Simulation summary

an O vacancy near the interface of SiO2 on Si(110) (3.4 Å into the amorphous SiO2 from interface 2, at a site bonded to 2 Si) was studied in HISS (remark: one site in one model; shallow levels aren't counted), where its defect charge stable across the Si bandgap equals 0.00 e.
an O vacancy with added 2 H near the interface of Hf0.5Zr0.5O2/SiO2 on Si(001) (0.1 Å into the amorphous Hf0.5Zr0.5O2 from interface 2, the first interface of SiO2 with Hf0.5Zr0.5O2) was studied in r2SCAN (remark: one site in one model; shallow levels aren't counted; includes a wider rearrangement of the stack), where its defect charge stable across the Si bandgap equals 0.00 e.
Within TASK, O_i in the interfacial region of Al2O3 on Si(001) (0.7 Å into the Si from interface 2, the lower (001) face of Si against Al2O3, bonded to 2 Si at charge 0) (remark: one site in one model; shallow levels aren't counted) is found to have a defect charge stable across the Si bandgap of 0.00 e.
Within HSE06, H_i in the interfacial region of Si3N4 on Si(111) (3.1 Å into the amorphous Si3N4 from interface 2, bonded to 2 Si at charge +1, bonded to 1 Si at charge -1) (remark: one site in one model; shallow levels aren't counted; includes a wider rearrangement of the stack) is found to have a defect charge stable across the Si bandgap of 1 e.